Q: What does TM give for the (11-20) surface of Ta3Ru4Al (R-3m, No. 166) (10.9 Å thick film)?
A: The theoretical band-gap energy is 0.00 eV.

Q: What does HSE06 give for Be2HgZnTe4 (P3m1)?
A: The theoretical band-gap energy is 1.53 eV.

Q: What does HSE06 give for the (11-20) surface of RbNaPb2As2 (P3m1, No. 156) (10.7 Å thick film)?
A: The theoretical band-gap energy is 0.75 eV.

Q: What does PBEsol give for a (010) film of Ca2Ga3Al (about 9 Å thick (on the ordered crystal's own axes))?
A: The theoretical band-gap energy is 0.00 eV.

Q: What does HSEsol give for VMo4GeSi2 (I4/mcm, No. 140)?
A: The theoretical band-gap energy is 0.00 eV.

Task: estimate the v2-sregTM result for La2PbI2 (C2/m, No. 12).
Answer: theoretical band-gap energy 0.30 eV

Task: estimate the PBEsol+DMFT result for the (100) surface of TiFePt2 (I4/mmm, No. 139) (5.8 Å thick film).
Answer: theoretical band-gap energy 0.00 eV

Task: estimate the HSE06 result for the (100) surface of TiCoSn (Pnma) (12.4 Å film).
Answer: theoretical band-gap energy 0.00 eV

Q: What does PBEsol+DMFT give for TaNb2O6 (P42/mnm, No. 136)?
A: The theoretical band-gap energy is 0.00 eV.

Task: estimate the SOGGA11-X result for Rb2KTa3O9 (P3m1, No. 156).
Answer: theoretical band-gap energy 5.67 eV

Q: What does LDA give for the (100) surface of Ag3AsS4 (I-42m, No. 121) (11.3 Å thick film)?
A: The theoretical band-gap energy is 1.01 eV.

Task: estimate the PBEsol result for the (10-11) surface of Hf2CN4 (P-3m1) (11.3 Å film).
Answer: theoretical band-gap energy 2.69 eV

Task: estimate the HSE03 result for the (110) surface of Y3ScAg2 (P4/mmm, No. 123) (10.0 Å thick film).
Answer: theoretical band-gap energy 0.00 eV

Q: What does PBEsol give for the (10-10) surface of Y3CBi (P63/mmc) (11.7 Å film)?
A: The theoretical band-gap energy is 0.00 eV.

Q: What does HSE03+SOC give for Rh2Pt (P-3m1, No. 164)?
A: The theoretical band-gap energy is 0.00 eV.

Q: What does PBEsol+DMFT give for the (100) surface of FeRhCo2 (I-4m2, No. 119) (3.6 Å thick film)?
A: The theoretical band-gap energy is 0.00 eV.